According to PBE+D3(BJ), beta-LiAl [Fd-3m] (+3% uniaxial strain along [001], other dimensions held) has a computed electronic band gap of 0.00 eV. Measurements on unstrained LiAl (NaTl type, Fd-3m) find a band gap of 0 eV (metallic, no gap). According to HSE06@PBE, Sn3GeO8 [C2/m] (+3% biaxial strain in the (001) plane) has a computed electronic band gap of 2.26 eV. At the PET-OMat-S (machine-learned potential) level, GaAlNP [P3m1] (-2.4% [11-20] uniaxial strain) (remark: without LO-TO splitting) shows an ω_max(Γ) of 642 1/cm. According to GGA-PBE, ReMoO₅ [Cc] (under 4 GPa) has a computed electronic band gap of 0.00 eV. According to r²SCAN+D3(BJ), In4Sb3As [P-43m] (remark: doubtful: it includes the strain energy of another functional's geometry) has an E_f of -0.23 eV atom⁻¹. At the GGA-PBEsol level, a nanosheet of BiSbS₃ shows a computed electronic band gap of 0.77 eV. According to LDA, ordered Mg₀.₅Hg₀.₅Se [P-4m2] has a computed electronic band gap of 0.46 eV. According to r²SCAN, K2FeNiF6 [Pbam] has a maximum local spin moment of 3.650 Bohr magnetons.